crystal & symmetry & theory & lattice vibrational free energy at 50 K [meV per atom] & lattice vibrational free energy at 100 K [meV per atom] & lattice vibrational free energy at 200 K [meV per atom] & lattice vibrational free energy at 298 K [meV per atom] & lattice vibrational free energy at 600 K [meV per atom] & lattice vibrational free energy at 1000 K [meV per atom] \\
\hline
Ca3AsBr3 & No. 221 & r2SCAN+rVV10 & 24 & 18 & -7 & -43 & -198 & -463 \\
ordered BeTe$_{0.6}$Se$_{0.4}$ & I-4m2 & r2SCAN & 54 & 52 & 38 & 17 & -87 & -282 \\
Ca$_4$TaN$_4$ & P-1 & r2SCAN & 57 & 55 & 45 & 26 & -69 & -252 \\
Ti$_{11}$Se$_4$ & C2/m & r2SCAN & 38 & 36 & 22 & -2 & -117 & -329 \\